{"formula": "monoclinic NaBa2Cu3S5", "sg": "C2/m", "xc": "r2SCAN, harmonic", "root-mean-square displacement of Ba along one axis at 298 K by r2SCAN [Å]": 0.100}
{"formula": "orthorhombic BaNi3P7", "sg": "Imm2", "case": "element: Ba", "xc": "r2SCAN, harmonic", "root-mean-square displacement of Ba along one axis at 298 K by r2SCAN [Å]": 0.191}